Computed values

At the r²SCAN level, SrPd<sub>3</sub>Sb (P4mm) shows a volumetric mass density of 8.01 g/cm3 and a DOS(E<sub>F</sub>) of 0.42 per eV per atom.
At the r²SCAN level, orthorhombic Ni2TaScSi2 (Pmn21, No. 31) shows a volumetric mass density of 7.99 g/cm3, an energy relative to competing phases of 21 meV atom⁻¹, a cohesive energy per atom of 5.90 eV per atom and a DOS(E<sub>F</sub>) of 0.12 per eV per atom.